Computed values

Q: What does DFT-LDA give for Zn2SbPI2 (Pm)?
A: The energy of mixing from ZnSbI and ZnPI in the Cmcm structure is 13.51 meV/atom.